* Co3Si (P63/mmc), Nb substituting for Co, 1 in 18: HSE06 substitutional energy -0.65 eV
* monoclinic GaAlBAs$_{2}$P (C2): HSE06 ΔH$_{f}$ -0.26 eV/atom
* tetragonal Pd$_{2}$AuSn (P4/mmm), neutral Pd-on-Sn antisite, calculated in a cell of 32 atoms: r²SCAN average nearest-neighbor outward relaxation at the defect site -0.012 Å, largest displacement magnitude among host-lattice atoms 0.080 Å
* monoclinic Pt$_{5}$Se$_{7}$Te$_{3}$ (Cm), neutral interstitial Se, calculated in a cell of 45 atoms: r²SCAN mean density of states in a window of roughly ±0.4 eV centred on E$_{F}$ 0.285 states/eV per atom
* monoclinic Ga$_{2}$AlB$_{2}$P$_{5}$ (Cm), (0 1 0) surface, 5.3 Å thick: MS1 electron affinity χ 5.22 eV
* Hf6PtIn2 (P-62m), neutral In-on-Hf antisite (14-fold site), 27-atom cell: OFR2 mean density of states in a window of roughly ±0.4 eV centred on E$_{F}$ 0.820 states/eV per atom
* L12 Pt$_{3}$In, W atom occupying an In lattice site, 1 of 8 replaced: r2SCAN+SOC mean density of states in a window of roughly ±0.4 eV centred on E$_{F}$ 0.531 states/eV per atom
* rhombohedral Cd$_{5}$SSe$_{3}$Te (R3m), (11-20) surface, 4.3 Å thick: PBEsol computed bandgap 1.94 eV
* Ti2RhCuAl8 (P4/mmm): optB86b-vdW mean density of states in a window of roughly ±0.4 eV centred on E$_{F}$ 0.542 states/eV per atom
* tetragonal Pt$_{7}$SnSb$_{2}$ (I4/mmm), (1 0 0) surface, 7.9 Å thick: BEEF-vdW (remark: doubtful: it includes the strain energy of another functional's geometry) surface energy σ 1.17 J/m²
* rhombohedral BaCN$_{2}$, Pb atom occupying a Ba lattice site, 1 of 12 replaced: r²SCAN computed largest energy gap near the Fermi level 2.627 eV, computed electronic gap between occupied and empty levels 2.627 eV
* Pt$_{5}$In, (010) film, ~8 Å thick ({110} of the parent cubic lattice), outermost Pt replaced by Rh: PBEsol work function Φ 4.61 eV